Calculated properties

r²SCAN predicts that LaRh2Pd3 in Cmmm has an average net Bader charge per La atom of 1.69 e, an average net Bader charge per Rh atom of -0.30 e and an average net Bader charge per Pd atom of -0.36 e.
r²SCAN gives Al3Pd2Rh in P4/mmm an average net Bader charge per Rh atom of -2.20 e, an average net Bader charge per Pd atom of -1.76 e and an average net Bader charge per Al atom of 1.91 e.
r²SCAN predicts that Ca2GaAl2 in C2/m has an average net Bader charge per Ca atom of 1.32 e, an average net Bader charge per Ga atom of -1.79 e and an average net Bader charge per Al atom of -0.42 e.
r2SCAN+rVV10 predicts that Cl4ORbU in C2/m has an average net Bader charge per Rb atom of 0.87 e, an average net Bader charge per U atom of 2.67 e, an average net Bader charge per O atom of -1.08 e and an average net Bader charge per Cl atom of -0.62 e.
r²SCAN predicts that Cu4Ga2LaY2 in C2/m has an average net Bader charge per La atom of 1.33 e, an average net Bader charge per Y atom of 1.57 e, an average net Bader charge per Cu atom of -0.77 e and an average net Bader charge per Ga atom of -0.70 e.
r2SCAN+rVV10 gives BiK2NaSb2 in Ibam an average net Bader charge per K atom of 0.77 e, an average net Bader charge per Na atom of 0.79 e, an average net Bader charge per Bi atom of 0.16 e and an average net Bader charge per Sb atom of -1.24 e.
r²SCAN predicts that CuHf2Ir in P21/m has an average net Bader charge per Hf atom of 1.63 e, an average net Bader charge per Ir atom of -2.28 e and an average net Bader charge per Cu atom of -0.98 e.
r²SCAN gives CCo2Ta4 in Fd-3m an average net Bader charge per Ta atom of 1.00 e, an average net Bader charge per Co atom of -0.94 e and an average net Bader charge per C atom of -2.10 e.
r2SCAN+rVV10 gives KGdSiSe4 in P21 an average net Bader charge per K atom of 0.84 e, an average net Bader charge per Gd atom of 1.88 e, an average net Bader charge per Si atom of 2.27 e and an average net Bader charge per Se atom of -1.25 e.
r2SCAN+rVV10 predicts that AuBa6N2 in C2/m has an average net Bader charge per Ba atom of 0.88 e, an average net Bader charge per Au atom of -1.56 e and an average net Bader charge per N atom of -1.86 e.
r2SCAN+rVV10 gives C14H11Cl2NO in Cc an average net Bader charge per C atom of 0.14 e, an average net Bader charge per H atom of 0.10 e, an average net Bader charge per O atom of -1.25 e, an average net Bader charge per N atom of -1.34 e and an average net Bader charge per Cl atom of -0.24 e.
r2SCAN+rVV10 gives C7H3NO6U in P212121 an average net Bader charge per U atom of 3.09 e, an average net Bader charge per C atom of 0.66 e, an average net Bader charge per O atom of -1.13 e, an average net Bader charge per N atom of -1.33 e and an average net Bader charge per H atom of 0.12 e.
r²SCAN predicts that Pb3SZr5 in P63/mcm has an average net Bader charge per Zr atom of 1.23 e, an average net Bader charge per Pb atom of -1.54 e and an average net Bader charge per S atom of -1.50 e.
r2SCAN+rVV10 predicts that RbLaHgCl6 in P-31c has an average net Bader charge per Rb atom of 0.88 e, an average net Bader charge per La atom of 2.13 e, an average net Bader charge per Hg atom of 0.97 e and an average net Bader charge per Cl atom of -0.66 e.
r²SCAN gives Y2PtZn in P21/m an average net Bader charge per Y atom of 1.62 e, an average net Bader charge per Pt atom of -2.27 e and an average net Bader charge per Zn atom of -0.98 e.
r2SCAN+U gives Na2MnSiO4(CO3) in P21/m an average net Bader charge per Na atom of 0.90 e, an average net Bader charge per Mn atom of 2.05 e, an average net Bader charge per Si atom of 3.31 e, an average net Bader charge per C atom of 2.39 e and an average net Bader charge per O atom of -1.36 e.
r²SCAN gives AgO3Pt in Fd-3m an average net Bader charge per Ag atom of 0.79 e, an average net Bader charge per Pt atom of 1.78 e and an average net Bader charge per O atom of -0.85 e.
r2SCAN+rVV10 predicts that C19H14O2 in P-1 has an average net Bader charge per C atom of 0.05 e, an average net Bader charge per H atom of 0.10 e and an average net Bader charge per O atom of -1.16 e.
r²SCAN gives Lu4Os7Ge6 in Im-3m an average net Bader charge per Lu atom of 1.69 e, an average net Bader charge per Os atom of -0.77 e and an average net Bader charge per Ge atom of -0.23 e.
r2SCAN+rVV10 gives Na3(NO3)(SO4)·H2O in P21/m an average net Bader charge per Na atom of 0.90 e, an average net Bader charge per N atom of 0.91 e, an average net Bader charge per H atom of 0.63 e, an average net Bader charge per S atom of 4.08 e and an average net Bader charge per O atom of -1.12 e.
r2SCAN+U+rVV10 predicts that Na5CrBr8 in Cmmm has an average net Bader charge per Na atom of 0.87 e, an average net Bader charge per Cr atom of 1.51 e and an average net Bader charge per Br atom of -0.73 e.
r²SCAN gives La2Ni3Rh in R-3m an average net Bader charge per La atom of 1.19 e, an average net Bader charge per Ni atom of -0.48 e and an average net Bader charge per Rh atom of -0.94 e.
r²SCAN gives Ba4O9Ta2 in P63/m an average net Bader charge per Ba atom of 1.60 e, an average net Bader charge per Ta atom of 2.91 e and an average net Bader charge per O atom of -1.36 e.
r2SCAN+U predicts that Ba3Np2O9V in Cc has an average net Bader charge per Ba atom of 1.58 e, an average net Bader charge per Np atom of 2.52 e, an average net Bader charge per V atom of 1.97 e and an average net Bader charge per O atom of -1.31 e.
r2SCAN+rVV10 gives PdRb2S4V in Fddd an average net Bader charge per Rb atom of 0.83 e, an average net Bader charge per Pd atom of 0.17 e, an average net Bader charge per V atom of 1.55 e and an average net Bader charge per S atom of -0.84 e.
r²SCAN predicts that AcBe2H8Na in P-3 has an average net Bader charge per Na atom of 0.87 e, an average net Bader charge per Ac atom of 2.13 e, an average net Bader charge per Be atom of 1.62 e and an average net Bader charge per H atom of -0.78 e.
r2SCAN+rVV10 gives CrNiRb2Se4 in Fddd an average net Bader charge per Rb atom of 0.81 e, an average net Bader charge per Ni atom of 0.49 e, an average net Bader charge per Cr atom of 1.15 e and an average net Bader charge per Se atom of -0.82 e.
r²SCAN predicts that Ba2Ge2Si in C2/m has an average net Bader charge per Ba atom of 1.20 e, an average net Bader charge per Ge atom of -0.96 e and an average net Bader charge per Si atom of -0.48 e.
r²SCAN predicts that GaAsO4·H2O in C2/c has an average net Bader charge per Ga atom of 2.07 e, an average net Bader charge per H atom of 0.66 e, an average net Bader charge per As atom of 2.88 e and an average net Bader charge per O atom of -1.26 e.
r2SCAN+rVV10 gives Cl8Sn3Sr in Pm-3m an average net Bader charge per Sr atom of 1.64 e, an average net Bader charge per Sn atom of 1.40 e and an average net Bader charge per Cl atom of -0.73 e.
r2SCAN+rVV10 predicts that AsSbSr in Pm has an average net Bader charge per Sr atom of 1.39 e, an average net Bader charge per Sb atom of -0.49 e and an average net Bader charge per As atom of -0.89 e.
r²SCAN predicts that GeO5PbSr in C2/c has an average net Bader charge per Sr atom of 1.67 e, an average net Bader charge per Pb atom of 2.21 e, an average net Bader charge per Ge atom of 2.42 e and an average net Bader charge per O atom of -1.26 e.